First-principles data

Q: What does hybrid DFT (HSE06) give for Y substituting for Co at the CoSi$_2$(001)/Si(001) interface with a half monolayer of Co (incorporated dose: 1.69x10^14 at/cm2) (remark: another sort of site lies lower; a lone dopant may differ; an idealized interface; the same calculation in r2SCAN failed its lab check)?
A: The n-SBH shift relative to the undoped interface is -0.64 eV.

Task: estimate the hybrid DFT (HSE06) result for Cl as an interstitial at the interface of CoSi2(001) on Si0.5Ge0.5(001) (1.62×10¹⁴ per cm²) (remark: a lone dopant may differ; an idealized interface; the same calculation in r2SCAN failed its lab check).
Answer: n-SBH shift relative to the undoped interface -0.09 eV

Task: estimate the DFT (r2SCAN) result for aluminum replacing silicon at the interface between type-B CoSi$_2$(111) and Si(111) (incorporated dose: 1.95x10^14 at/cm2) (remark: an idealized interface; this method failed its lab check).
Answer: n-SBH shift relative to the undoped interface 0.01 eV

Task: estimate the DFT (r2SCAN) result for La in place of Ti at the interface of C54-TiSi2(010) on Si(001) (1.35×10¹⁴ per cm²) (remark: a lone dopant may differ; an idealized interface; this method failed its lab check).
Answer: n-SBH shift relative to the undoped interface -0.04 eV

Task: estimate the DFT (r2SCAN) result for sulfur replacing silicon at the interface between NiSi(001) and Si(001) (incorporated dose: 0.56x10^14 at/cm2) (remark: a nearly equal site gives another shift; an idealized interface; this method failed its lab check).
Answer: n-SBH shift relative to the undoped interface -0.12 eV

Task: estimate the hybrid DFT (HSE06) result for H interstitial at the Ti$_5$Si$_3$(10$\bar{1}$1)/Si(001) interface (incorporated dose: 1.69x10^14 at/cm2) (remark: an idealized interface; the same calculation in r2SCAN failed its lab check).
Answer: n-SBH shift relative to the undoped interface -0.02 eV

Task: estimate the hybrid DFT (HSE06) result for Pt in place of Co at the interface of CoSi2(001) on Si(001), sevenfold (1.69×10¹⁴ per cm²) (remark: an idealized interface; the same calculation in r2SCAN failed its lab check).
Answer: n-SBH shift relative to the undoped interface -0.06 eV

Task: estimate the hybrid DFT (HSE06) result for Mg_Ga at the Au(001)/GaAs(001) interface (incorporated dose: 1.56x10^14 at/cm2) (remark: a coarse k-mesh; an idealized interface; the same calculation in r2SCAN failed its lab check on Si and Ge).
Answer: n-SBH shift relative to the undoped interface 0.17 eV

Task: estimate the hybrid DFT (HSE06) result for interfacial Te occupying the Si site in the C54-TiSi$_2$(311)/Si(111) contact (incorporated dose: 1.3x10^14 at/cm2) (remark: an idealized interface; the same calculation in r2SCAN failed its lab check).
Answer: n-SBH shift relative to the undoped interface -0.18 eV

Task: estimate the DFT (r2SCAN) result for B_Si at the ScSi(010)/Si(001) interface (incorporated dose: 1.69x10^14 at/cm2) (remark: another sort of site lies lower; a nearly equal site gives another shift; the Fermi level reaches a band edge; a lone dopant may differ; an idealized interface; this method failed its lab check).
Answer: n-SBH shift relative to the undoped interface 0.10 eV

Q: What does DFT (r2SCAN) give for In_Si at the Er$_3$Si$_5$(0001)/Si(111) interface (incorporated dose: 0.65x10^14 at/cm2) (remark: an idealized interface; this method failed its lab check)?
A: The n-SBH shift relative to the undoped interface is 0.09 eV.

Q: What does DFT (r2SCAN) give for Se_Si at the TiSi(010)/Si(110) interface (incorporated dose: 0.8x10^14 at/cm2) (remark: an idealized interface; this method failed its lab check)?
A: The n-SBH shift relative to the undoped interface is -0.02 eV.

Q: What does DFT (r2SCAN) give for B-doped type-A NiSi$_2$/Si(111) interface (B on Si site) (incorporated dose: 1.95x10^14 at/cm2) (remark: the Fermi level reaches a band edge; a lone dopant may differ; an idealized interface; this method failed its lab check)?
A: The n-SBH shift relative to the undoped interface is 0.24 eV.

Task: estimate the DFT (r2SCAN) result for Si_Ga at the Pt(001)/GaAs(001) interface (incorporated dose: 0.78x10^14 at/cm2) (remark: an idealized interface; this method failed its lab check on Si and Ge).
Answer: n-SBH shift relative to the undoped interface -0.03 eV

Task: estimate the DFT (r2SCAN) result for H interstitial at the MoSi$_2$(110)/Si(111) interface (incorporated dose: 1.95x10^14 at/cm2) (remark: an idealized interface; this method failed its lab check).
Answer: n-SBH shift relative to the undoped interface -0.18 eV

Task: estimate the DFT (r2SCAN) result for B_Ge at the PdGe(001)/Ge(111) interface (incorporated dose: 1.2x10^14 at/cm2) (remark: the Fermi level reaches a band edge; an idealized interface; this method failed its lab check).
Answer: n-SBH shift relative to the undoped interface 0.12 eV

Task: estimate the DFT (r2SCAN) result for B_Si at the WSi$_2$(110)/Si(111) interface (incorporated dose: 0.49x10^14 at/cm2) (remark: an idealized interface; this method failed its lab check).
Answer: n-SBH shift relative to the undoped interface 0.12 eV

Q: What does hybrid DFT (HSE06) give for Te_Si at the NiSi(100)/Si(111) interface (incorporated dose: 1.3x10^14 at/cm2) (remark: an idealized interface; the same calculation in r2SCAN failed its lab check)?
A: The n-SBH shift relative to the undoped interface is -0.05 eV.

Task: estimate the DFT (r2SCAN) result for Pd in place of Ti at the interface of TiSi(010) on Si(110) (0.8×10¹⁴ per cm²) (remark: another sort of site lies lower; a nearly equal site gives another shift; an idealized interface; this method failed its lab check).
Answer: n-SBH shift relative to the undoped interface -0.01 eV

Task: estimate the DFT (r2SCAN) result for Ge impurity at the Ga site of the NiAl(001)/GaAs(001) heterointerface (incorporated dose: 1.56x10^14 at/cm2) (remark: an idealized interface; this method failed its lab check on Si and Ge).
Answer: n-SBH shift relative to the undoped interface -0.36 eV

Q: What does DFT (r2SCAN) give for Sn in place of Ga at the interface of Au(001) on GaAs(001) (0.78×10¹⁴ per cm²) (remark: an idealized interface; this method failed its lab check on Si and Ge)?
A: The n-SBH shift relative to the undoped interface is -0.05 eV.

Task: estimate the DFT (r2SCAN) result for Sb in place of Si at the interface of Y3Si5(0001) on Si(111) (0.65×10¹⁴ per cm²) (remark: the Fermi level reaches a band edge; an idealized interface; this method failed its lab check).
Answer: n-SBH shift relative to the undoped interface -0.05 eV

Q: What does DFT (r2SCAN) give for Se_Si at the NiSi(100)/Si(111) interface (incorporated dose: 0.65x10^14 at/cm2) (remark: an idealized interface; this method failed its lab check)?
A: The n-SBH shift relative to the undoped interface is 0.02 eV.

Q: What does hybrid DFT (HSE06) give for Co_Ti substitutional defect at the C54 TiSi$_2$(010)/Si(001) interface (incorporated dose: 1.35x10^14 at/cm2) (remark: another sort of site lies lower; an idealized interface; the same calculation in r2SCAN failed its lab check)?
A: The n-SBH shift relative to the undoped interface is 0.15 eV.

Task: estimate the DFT (r2SCAN) result for magnesium impurity on the gallium site at the ErAs(001)-on-GaAs(001) interface, arsenic-terminated (incorporated dose: 0.78x10^14 at/cm2) (remark: the Fermi level reaches a band edge; an idealized interface; this method failed its lab check on Si and Ge).
Answer: n-SBH shift relative to the undoped interface 0.01 eV

Q: What does DFT (r2SCAN) give for O impurity at the As site of the TiN(001)/In$_{0.5}$Ga$_{0.5}$As(001) heterointerface (incorporated dose: 0.72x10^14 at/cm2) (remark: the Fermi level reaches a band edge; an idealized interface; this method failed its lab check on Si and Ge)?
A: The n-SBH shift relative to the undoped interface is -0.10 eV.

Task: estimate the DFT (r2SCAN) result for Bi in place of Si at the interface of CoSi2(001) on Si(001), sevenfold (0.84×10¹⁴ per cm²) (remark: an idealized interface; this method failed its lab check).
Answer: n-SBH shift relative to the undoped interface -0.23 eV

Task: estimate the hybrid DFT (HSE06) result for interfacial Sn occupying the Si site in the C54-TiSi$_2$(010)/Si(001) contact (incorporated dose: 1.35x10^14 at/cm2) (remark: an idealized interface; the same calculation in r2SCAN failed its lab check).
Answer: n-SBH shift relative to the undoped interface -0.02 eV

Task: estimate the DFT (r2SCAN) result for Sn in place of Si at the interface of TiSi(001) on Si(111) (0.49×10¹⁴ per cm²) (remark: an idealized interface; this method failed its lab check).
Answer: n-SBH shift relative to the undoped interface -0.01 eV

Task: estimate the DFT (r2SCAN) result for In substituting for Si at the Al(001)/Si(001) interface (incorporated dose: 0.42x10^14 at/cm2) (remark: another sort of site lies lower; an idealized interface; this method failed its lab check).
Answer: n-SBH shift relative to the undoped interface 0.00 eV

Task: estimate the hybrid DFT (HSE06) result for arsenic replacing silicon at the interface between NiSi(001) and Si(001) (incorporated dose: 1.12x10^14 at/cm2) (remark: an idealized interface; the same calculation in r2SCAN failed its lab check).
Answer: n-SBH shift relative to the undoped interface -0.15 eV

Task: estimate the DFT (r2SCAN) result for Sb_Si substitutional impurity at the interface between TiC(111) and 4H-SiC(000$\bar{1}$) (incorporated dose: 0.76x10^14 at/cm2) (remark: a nearly equal site gives another shift; the Fermi level reaches a band edge; an idealized interface; this method failed its lab check on Si and Ge).
Answer: n-SBH shift relative to the undoped interface -0.45 eV